* CaO<sub>6</sub>SiTe (P312): optPBE-vdW formation energy per atom -2.28 eV atom⁻¹
* BaMgRh2N2 (P4/mmm): PBEsol mean density of states in a window of roughly ±0.2 eV centred on E<sub>F</sub> 0.394 states/eV per atom, Hill shear modulus 36.26 GPa, modulus of elasticity (Hill average) 97.10 GPa, C11 127.1 GPa, C12 34.68 GPa, C13 44.95 GPa